Computed values

r2SCAN+rVV10 gives the ligand transfer F* + Si(CH3)4 → CH3* + SiF(CH3)3, which hands CH3 to a top Al atom (originally bonded to 2 O and 2 F) on a-Al₂O₃ surface, F surface density 7.2 nm⁻² (1.11 nm² supercell) (remark: one patch of a glass that a learned potential made; the surface is metastable, as it has a lower form) a Bader charge on the reacting Al atom in the transition state of 2.54 e, a Bader charge on the reacting F atom in the transition state of -0.90 e, a Bader charge on the reacting Si atom in the transition state of 2.87 e and a Bader charge on the reacting C atom in the transition state of -0.74 e.